DFT results

distorted cubic TaN(100) without adsorbates, Ta atom (bonded to 5 Cl, and to N and 2 Ta of the surface) of intact adsorbed TaCl5, areal coverage of 0.65 per square nanometer; RPBE ΔSCF on r2SCAN+rVV10 geometries (remark: not checked against measurements; the thin slab distorts; the surface is metastable, as it has a lower form; the slab is probably too thin, so it may be 0.4 eV off; less sure for a transition metal in a compound); work-function-corrected Ta 4f7/2 binding energy shift vs. Ta with 5 bonded Cl neighbours in TaCl₅ vapour (Φ of the adsorbate-free surface added): -6.51 eV
amorphous Ta₂O₅ surface at a coverage of 4.7 OH per nm², Ta atom (in C6H19N3OTa; bonded to 3 N and O, and to 2 O of the surface) of the adsorbed product of the step O-Ta(NMe2)4* + H2O → O-Ta(NMe2)3(OH)* + HNMe2 (earlier: Ta(NMe2)5 binds at O-H and loses NMe2 as HNMe2), areal coverage of 0.79 per square nanometer; PBEsol ΔSCF on r2SCAN+rVV10 geometries (remark: its lab check passed, but had no case like this; one small patch, and a learned potential made the glass; the surface is metastable, as it has a lower form; the product may have lower forms; less sure for a transition metal in a compound); Ta 4f7/2 CLS relative to the substrate component: -1.22 eV